DFT results

crystal	symmetry	system	theory	result
tetragonal Mn5FeCo4	P4/mmm, tetragonal	-	WC	density of states within about 0.2 eV of the Fermi level 0.926 states/eV per atom; spin polarisation near the Fermi level 79.51 %; largest spin moment on one atom 2.681 μB
Ca3Al3Ge2NbO14	P321	on the lattice of Ca3Al3Si2NbO14	r²SCAN	theoretical smallest direct gap 4.441 eV